Computed values

According to DFT (r2SCAN), a neutral Y vacancy in mullite-type YMn2O5 (under yttrium-rich conditions) has a defect formation enthalpy ΔH_f of 11.4 eV.